InGaZnO4 (amorphous), In atom (bonded to 6 O; 2.81 Å from the defect) at an O vacancy holding two H (charge +2; as one H on metal and a hydroxyl; the missing O was bonded to 1 In, 1 Ga and 1 Zn; nearest metals Ga at 1.8 Å, In at 2.4 Å, Zn at 2.5 Å, Zn at 3.0 Å and Ga at 3.6 Å)
functional: r²SCAN
remark: not checked against measurements; a learned potential made the glass; without the cell's charged background, about 0.2 eV higher per unit of positive charge; with the core hole its sign may differ
In 1s binding energy shift without final-state effects, relative to the In average in the defect-free film: -0.05 eV
defect-induced initial-state shift in the In 1s binding energy of the same atom: 0.16 eV

bare TiN(100), O atom (in O3Ru; bonded to Ru, and to Ti of the surface; one of 3 alike) of the adsorbed product of the step RuO4 → RuO3* + O*, coverage 0.86 per nm²
functional: PBEsol ΔSCF on r2SCAN+rVV10 geometries
remark: not checked against measurements; may be in another magnetic state; the product may have lower forms
ΔBE(O 1s) vs. O bonded to Ru in RuO4(g) (adsorbate-free surface work function Φ added): -6.93 eV

bare (001) surface of monoclinic WO3, ligand transfer O* + SOCl2 → O-SOCl* + Cl*, which hands Cl to a top W atom (originally bonded to 5 O), 1.08 nm² cell
functional: ωB97M-V//r2SCAN+rVV10
remark: not checked against measurements
adsorption energy E_ads prior to reaction, with negative values for exothermic adsorption: -0.98 eV
reaction energy from the separated reactants to the product, at the best site found: -1.09 eV

amorphous InGaZnO_x (In/Ga/Zn molar ratio 1/1/2), Zn atom (bonded to 4 O at 1.91 to 2.09 Å), defect-free, quenched sample 4
functional: r2SCAN with semicore states
remark: such values missed their lab check; a learned potential made the glass
nuclear quadrupole coupling constant C_Q of ⁶⁷Zn: 27.8 MHz

Al4Ca in I4/mmm, anti-site disordering, long-range order parameter 0.00, where 1 is ordered and 0 random, atoms at rest, averaged over directions
functional: r2SCAN + Kubo-Greenwood on PBEsol geometries
remark: not checked against measurements; the lattice partly rebuilt itself on relaxing; a cell changed shape, which a film might not allow
ρ0: 92.1 μΩ·cm

clean Ru(0001) vs. a-Si3N4, σ(NH2) = 4.3 nm⁻², σ(NH) = 4.3 nm⁻², initial uptake of bis(2,4-dimethylpentadienyl)ruthenium after the inhibitor acetylacetone (enol) (100 Pa; a layer with a one-molecule gap in each cell wherever it stays), precursor at 10 Pa
functional: transition-state theory on rev-vdW-DF2//r2SCAN+rVV10 (no better than guessing on published processes)
remark: this method missed its lab check on sticking probabilities; first steps on ideal surfaces, not a film's selectivity; one patch of a glass that a learned potential made; the slab has a lower form; this approach missed its lab check on selectivity; uptake on Ru(0001) may be too high
log10 uptake rate on Ru(0001) minus log10 uptake rate on Si3N4 at 150 °C: 9.6
log10 uptake rate on Ru(0001) minus log10 uptake rate on Si3N4 at 250 °C: 6.3
log10 uptake rate on Ru(0001) minus log10 uptake rate on Si3N4 at 350 °C: 4.8

amorphous SiO2 with 2.1 OSiMe3/nm² and 2.1 OH/nm², band of the rock of CH3 bonded to Si (mixed with the antisymmetric Si-C stretch of CH3 bonded to Si; motion of the slab's own bonds; the 3rd highest in wavenumber of 3 such; 10 modes per cell), 1.5 nm² cell
functional: GGA-PBEsol
remark: not checked against measurements; one small patch, and a learned potential made the glass; less sure, as it couples to atoms that were held
IR intensity per cell from the dynamic dipole normal to the surface: 7.0 km/mol

dissociative electron attachment to gas-phase AlCl2(NC4H8) forming NC4H8⁻ and AlCl2, ligand: pyrrolidino
functional: CCSD(T)//ωB97X-D3(BJ)
remark: not checked against measurements
0 K thermochemical threshold energy: 3.43 eV

Pd_Ru in RuAl(100) (Al-terminated, site depth 1.3 Å)
functional: rev-vdW-DF2
h_Pd above the clean-surface top atomic plane: -1.30 Å
deviation of the palladium atom from the regular lattice position: 0.04 Å
distance from the palladium atom to its nearest aluminum neighbor: 2.56 Å
distance from the palladium atom to its nearest ruthenium neighbor: 2.95 Å
Pd Bader charge: -1.68 e
largest atomic displacement in the host lattice: 0.08 Å

bare Cu(111) slab, one impact of a neutral 50 eV Ar atom, incident along the normal, on a line that passes 0.71 Å from Cu at the top and 1.90 Å from Cu at the top, slab at 0 K
functional: r²SCAN
remark: not checked against measurements; one trajectory, not a mean
lasting change in total energy on going from the undisturbed target and free incident particle to the relaxed target plus any departed particles at rest: 1.60 eV

Sc,Nb-codoped polar orthorhombic HfO2 (Pca2₁) with 6.25% Sc and 6.25% Nb on the cation sites, stress-free, one quasi-random Hf28Sc2Nb2O64 cell
functional: r²SCAN
remark: not checked against measurements
⟨ε∞⟩: 4.83

180° domain wall parallel to (21-30) in GaN (wurtzite, P6_3mc), an IDB* with a kink every 2½ cells, whose step moves those kinks, at -3% biaxial strain across the polar axis
functional: HSE06 on r2SCAN+rVV10 geometries
remark: not checked against measurements
DW energy: 419 mJ/m²
areal energy barrier for rigid domain-wall motion by one step: 267.4 mJ/m²

clean (110) surface of molybdenum, C atom (bonded to 3 H and C; one of 4 alike) of intact adsorbed SiH3(NiPr2), coverage 0.89 per nm²
functional: PBEsol ΔSCF on r2SCAN+rVV10 geometries
remark: its lab check passed, but had no case like this; at best metastable, as a reacted form is lower
EB(C 1s) (EF = 0, calibrated to one experimental line): 284.95 eV

Ga2O3 (amorphous), O atom (bonded to 3 Ga; 3.43 Å from the defect) at an O vacancy (charge +2; the missing O was bonded to 3 Ga; nearest metals Ga at 2.4 Å, Ga at 2.4 Å, Ga at 3.0 Å, Ga at 3.2 Å and Ga at 3.5 Å)
functional: r²SCAN
remark: not checked against measurements; a learned potential made the glass; includes a lasting rearrangement of the glass; without the cell's charged background, about 0.2 eV higher per unit of positive charge; with the core hole its sign may differ
O 1s binding energy shift without final-state effects, relative to the O average in the defect-free film: -0.47 eV
defect-induced initial-state shift in the O 1s binding energy of the same atom: -0.18 eV

isolated neutral V–Y atom pair, lowest electronic state found, relative to the separate atoms
functional: scalar-relativistic LDA
remark: not checked against measurements
potential energy of interaction with the atoms 2 Å apart: -2.438 eV
potential energy of interaction with the atoms 2.2 Å apart: -2.673 eV

bare α-Al2O3(0001), surface O atom (bonded to 2 Al, and to Si of the adsorbate; 0.2 Å above the adsorbate-free surface's top heavy atom) beside reacted SiMeCl3 (split into CH3Cl2Si (on Al and O) and Cl (on Al)), coverage 0.73 per nm²
functional: r2SCAN ΔSCF on r2SCAN+rVV10 geometries
remark: its lab check passed, but had no case like this; other products may be lower
O 1s XPS binding energy referred to the vacuum level of the surface before adsorption and calibrated to a single measured peak: 537.33 eV
O 1s core-level shift with respect to the substrate line: 1.99 eV
O 1s initial-state shift vs. the substrate line: 1.85 eV
final-state contribution to the O 1s core-level shift relative to the substrate peak: 0.14 eV

aqueous-phase hydrolysis of the Si-N linkage by H3O⁺ in the Si(CH3)2(NH2)-NHSiH3 cluster representing SiCN, 3 further explicit waters, etchant at 1 mol/L, associative path
functional: ωB97M-V/SMD//B3LYP-D4
remark: this method missed its lab check
ΔEel(separated reactants → product complex): -121.1 kJ/mol

Te-doped orthorhombic Pbcn Hf0.5Zr0.5O2 with 12.5% of cation sites doped, stress-free, one quasi-random Hf14Zr14Te4O64 cell
functional: r2SCAN+rVV10
mean qB(Te): 2.49 e
mean qB(Hf): 2.73 e
mean qB(Zr): 2.69 e
mean qB(O): -1.34 e

germanium (Ge) in Fd-3m, interstitial lithium at a coherent (111) twin boundary, charge +1
functional: r2SCAN (VASP)
remark: not checked against measurements; the reference site may not be converged
segregation energy at the lowest-energy site in the fault (negative = bound): -0.095 eV

Si• with Ge, O and Si back bonds near the interface of HfO2/SiO2 on Si0.75Ge0.25(001) coherently strained to Si, 0.6 Å into the Si0.75Ge0.25 from interface 1, the upper (001) face of Si0.75Ge0.25 against SiO2, total charge 0, reaction: Si-H → bare Si + H on a nearby anion
functional: r2SCAN + transition-state theory with a kT/h prefactor
remark: one path at one site in one model; the same calculation in HSE06 missed its lab check
log10(kf/s⁻¹) with zero-point energy correction at 125 °C: -30.5
log10(kf/s⁻¹) with zero-point energy correction at 400 °C: -12.5

clean NiAl(110), reaction MoCl5 → MoCl4* + Cl* at a full inhibitor layer of aniline (bound by aniline → C6H6N* + ½ H2; 4.3 per nm²), 0.92 nm² cell
functional: rev-vdW-DF2//r2SCAN+rVV10
remark: not checked against measurements; the inhibitors move aside, over an unknown barrier; the top may be a constrained point on the way into the layer
saddle-point energy relative to the isolated reactants: 1.53 eV

dissociative electron attachment to gas-phase Fe(PF3)2 forming PF3⁻ and Fe(PF3)
functional: ωB97M-V//ωB97X-D3(BJ)
remark: not checked against measurements; a ground state's spin is unsure
0 K thermochemical threshold energy: 1.42 eV

bare tungsten(110), reaction [C5H14NSi]* + HfCp(NMe2)3 → NMe2* + [C5H14NSi]Hf(C5H5)(NMe2)2* (HfCp(NMe2)3 = (cyclopentadienyl)tris(dimethylamido)hafnium) at a full inhibitor layer of (dimethylamino)trimethylsilane (bound by SiMe3(NMe2) → SiC5H14N* + ½ H2; 2.0 per nm²), 1.48 nm² cell, gas at 10 Pa
functional: transition-state theory on rev-vdW-DF2//r2SCAN+rVV10
remark: not checked against measurements; from a constrained structure, not a true saddle; with estimated vibrations
log k (base 10, k in s⁻¹) for the surface reaction from the adsorbed state at 250 °C: -21.4

the gas-phase dissociative ionization e⁻ + PH2(NMe2) → PH(NMe2)⁺ + H + 2 e⁻
functional: B2GP-PLYP-D3(BJ)//ωB97X-D3(BJ)
remark: not checked against measurements
0 K thermochemical threshold energy: 9.67 eV